First-principles data

| compound | system | functional | remark | shortest bond length Al-N [Å] | longest bond length Al-N [Å] | bond length Al-F (to the adsorbate) [Å] |
|---|---|---|---|---|---|---|
| bare AlN (101̄0) substrate | surface Al atom (bonded to 3 N, and to F of the adsorbate; 0.2 Å above the adsorbate-free surface's top heavy atom) beside reacted NF3 (split into N (on N) and 3 × F (on Al)), coverage 1.08 per nm² | r2SCAN+rVV10 | other products may be lower | 1.80 | 1.98 | 1.66 |